Computed values

compound, symmetry, case, functional, lowest zone-centre optic mode frequency (negative when imaginary) [1/cm]
BeMg3SeTe3, P3m1, -, hybrid DFT (HSE06), 33.41
ZrNi5, Cmmm, -0.8% uniaxial strain along [010], DFT (PBEsol), 136.2